First-principles data

compound; space group; system; method; workfunction [eV]
(010)-oriented Sr3MgIn surface; Cmcm; 11.0 Å film; HSE06; 2.52
(001)-oriented HfPtGe surface; Pnma; 11.5 Å film; r2SCAN+rVV10; 4.29